Simulation summary

Within r2SCAN, a neutral W vacancy (next to 3 Hf, 12 V and 1 W) in HfV8W3 (space group P3m1) (36-atom cell) is found to have a mean outward NN displacement Δr around the defect of 0.034 Å and a max. displacement of host atoms of 0.118 Å.

$\mathrm{V_{S}}^{×}$ in AgAlGeS$_{4}$ (space group No. 82) (35-atom cell) was studied in r2SCAN, where its mean outward NN displacement Δr around the defect equals -0.080 Å and its max. displacement of host atoms equals 0.583 Å.

$\mathrm{V_{O}}^{×}$ (site 8 of 8) in Mg$_{3}$Ga$_{2}$GeO$_{8}$ (space group No. 8) (28-atom cell) was studied in r2SCAN, where its mean outward NN displacement Δr around the defect equals -0.009 Å and its max. displacement of host atoms equals 0.072 Å.

Within r2SCAN, $\mathrm{V_{Ni}}^{×}$ (site 1 of 2) in Fr$_{2}$Ni$_{3}$S$_{4}$ (space group No. 69) (36-atom cell) is found to have a mean outward NN displacement Δr around the defect of 0.127 Å and a max. displacement of host atoms of 0.160 Å.

Within r2SCAN, $\mathrm{Mn_{Pd}}^{×}$ (site 1 of 5) in WMnPd$_{14}$ (space group No. 123) (32-atom cell) is found to have a mean outward NN displacement Δr around the defect of -0.015 Å and a max. displacement of host atoms of 0.018 Å.

Within r2SCAN, $\mathrm{V_{N}}^{×}$ (site 2 of 4) in ordered Sc$_{0.5}$Al$_{0.5}$N (space group No. 10) (48-atom cell) is found to have a mean outward NN displacement Δr around the defect of 0.070 Å and a max. displacement of host atoms of 0.113 Å.

Within r2SCAN, $\mathrm{V_{Sc}}^{×}$ in Sc$_{2}$PdCu (space group No. 225) (32-atom cell) is found to have a mean outward NN displacement Δr around the defect of 0.158 Å and a max. displacement of host atoms of 0.162 Å.

A neutral Sn-on-Au antisite (site 3 of 4) in Au9Ag2Sn (space group P4/mmm) (24-atom cell) was studied in r2SCAN, where its mean outward NN displacement Δr around the defect equals 0.020 Å and its max. displacement of host atoms equals 0.045 Å.

Within HSE06, $\mathrm{V_{O}}^{×}$ (site 2 of 3) in ordered Sn$_{0.25}$Ge$_{0.75}$O$_{2}$ (space group No. 12) (36-atom cell) is found to have a mean outward NN displacement Δr around the defect of -0.024 Å and a max. displacement of host atoms of 0.374 Å.

Within r2SCAN, $\mathrm{Vac_{Ti}}^{×}$ in Ti$_{2}$VGe$_{6}$ (space group No. 21) (36-atom cell) is found to have a mean outward NN displacement Δr around the defect of -0.033 Å and a max. displacement of host atoms of 0.113 Å.

$\mathrm{V_{Cl}}^{×}$ (5-fold site) in ordered Cs$_{0.5}$K$_{0.5}$ClF (space group No. 107) (30-atom cell) was studied in r2SCAN, where its mean outward NN displacement Δr around the defect equals 0.078 Å and its max. displacement of host atoms equals 0.141 Å.

$\mathrm{V_{S}}^{×}$ (next to 2 Pb and 4 Sn) in ordered PbSnS$_{1.5}$Te$_{0.5}$ (space group No. 2) (32-atom cell) was studied in r2SCAN, where its mean outward NN displacement Δr around the defect equals -0.097 Å and its max. displacement of host atoms equals 0.645 Å.

A neutral Mn-on-As antisite (next to 6 Ti) in MnTi3C2As2 (space group P3m1) (32-atom cell) was studied in r2SCAN, where its mean outward NN displacement Δr around the defect equals 0.074 Å and its max. displacement of host atoms equals 0.085 Å.

Within r2SCAN, $\mathrm{V_{Mg}}^{×}$ in Mg$_{2}$Hf$_{2}$Zr (space group No. 139) (25-atom cell) is found to have a mean outward NN displacement Δr around the defect of -0.011 Å and a max. displacement of host atoms of 0.049 Å.

$\mathrm{V_{Fe}}^{×}$ in TiFeNiAl (space group No. 216) (32-atom cell) was studied in r2SCAN (remark: doubtful), where its mean outward NN displacement Δr around the defect equals -0.024 Å and its max. displacement of host atoms equals 0.055 Å.

$\mathrm{P_{Ga}}^{×}$ in ordered Ga$_{0.25}$Al$_{0.75}$P$_{0.5}$As$_{0.5}$ (space group No. 38) (32-atom cell) was studied in r2SCAN, where its mean outward NN displacement Δr around the defect equals 0.050 Å and its max. displacement of host atoms equals 0.065 Å.